DFT results

Mn substituted for Al at the (211) twin boundary of θ-phase CuAl2, area per solute atom of 0.74 nm² by DFT-r2SCAN (remark: not checked against measurements) → energy change on moving the solute from a substitutional site in bulk CuAl2 to the most stable segregation site -0.42 eV
Cl substituting for Cu at the metastable form of the coincidence interface of Al-terminated θ-CuAl2(001) with N-terminated WC-type TaN(0001), substituting on the most open Cu site, one solute atom per 1.08 nm², matched at 3:15 surface cells, rotated by 15°, TaN strained by 0.1% and -3.7% by DFT-r2SCAN (remark: not checked against measurements; an idealized interface, with no sites tried inside the TaN; the clean interface may be only metastable; a lower structure may exist; the solute relaxes over 1 Å off that site) → segregation energy relative to a substitutional site in bulk CuAl2 (negative = favorable segregation) -2.61 eV
Al substituting for Cu at the coincidence interface of Al-terminated θ-CuAl2(001) with O-terminated α-quartz SiO2(0001), 1.08 nm² per antisite atom, 3:5 surface unit cells, rotation angle 15°, misfit strains of 3.5% and -0.4% taken up by SiO2 by DFT-r2SCAN (remark: not checked against measurements; an idealized interface, with no sites tried inside the SiO2; the partner has distorted) → energy change on moving the solute from a substitutional site in bulk CuAl2 to the most stable segregation site -0.23 eV
Cu substituting for Al at the coincidence interface of Al-terminated θ-CuAl2(001) with two sheets of graphene, 1 antisite/1.08 nm², 3:20 surface cells, 15° twist, 3.5% and -0.4% graphene strain by rev-vdW-DF2 (remark: not checked against measurements; an idealized interface, with no sites tried inside the graphene) → energy change on moving the solute from a substitutional site in bulk CuAl2 to the most stable segregation site -0.15 eV